Computed values

Task: estimate the PBE+U+D3(BJ) result for monoclinic Cu$_3$In$_2$AlO$_6$ (C2/m) (remark: doubtful).
Answer: hole eff. mass (directional harmonic avg.) 2.426 m0

Q: What does PBE+D3(BJ) give for a nanosheet of monoclinic ordered BiBr$_{1.5}$I$_{1.5}$ (Cm) (1-layer slab) (remark: doubtful)?
A: The EA is 3.95 eV.

Task: estimate the DFT-PBEsol result for the (111) L12 TiCo$_3$ surface (6.1 Å slab).
Answer: total magnetic moment per atom 0.74 μ_B/atom

Q: What does DFT-PBEsol give for a neutral As-site vacancy (site 2 of 2) in monoclinic ordered AlSb$_{0.25}$P$_{0.25}$As$_{0.5}$ (Pm) (calculated in a cell of 32 atoms) (remark: doubtful: the moment doesn't fit the electron count, so bands are partly filled on this k-mesh)?
A: The total spin moment per cell is 0.702 μB and the highest spin moment of any atom is 0.056 μB.

Task: estimate the B3LYP result for neutral antisite Se on the S sublattice (site 2 of 3) in trigonal ordered WS$_{1.5}$Se$_{0.5}$ (P3m1) (calculated in a cell of 24 atoms).
Answer: computed widest gap in the density of states around E$_F$ 1.867 eV and computed energy gap between occupied and unoccupied states 1.867 eV

Task: estimate the PBE+D3(BJ) result for InGa3S4 (P3m1).
Answer: a 3.658 Å and cell length c 15.58 Å

Task: estimate the DFT-PBEsol result for a Cd-on-Sn substitution in tetragonal ordered TiGaSn$_{0.5}$Ge$_{0.5}$ (P4mm) (1 of 4 replaced).
Answer: density of states N(E) averaged over approximately E$_F$ ± 0.4 eV 0.631 states/eV per atom

Task: estimate the PET-OMat-S (machine-learned potential) result for the (100) orthorhombic Ti$_3$MoN$_2$ surface (Imm2) (8.2 Å slab).
Answer: surface energy 1.80 J/m^2

Q: What does DFT (r2SCAN) give for CsPbICl2 (P4/mmm)?
A: The volume is 41.3 Å^3/atom.

In experiments on Fe (bcc, Im-3m), the work function is 4.7 eV (photoelectric).
Task: estimate the DFT-PBE result for the (11-20) surface of hcp Fe (P63/mmc) (6.1 Å film) (remark: doubtful).
Answer: vacuum work function 3.88 eV

Experiment gives SiSe2 (phase not stated) a band gap of 2.4 eV.
Q: What does DFT (LDA) give for orthorhombic silicon diselenide (Ibam)?
A: The computed widest gap in the density of states around E$_F$ is 1.307 eV and the computed energy gap between occupied and unoccupied states is 1.307 eV.

Task: estimate the PBE+D3(BJ) result for a nanosheet of epsilon-gallium telluride (P$\bar{6}$m2) (3-layer stack).
Answer: cleavage energy 0.32 J/m^2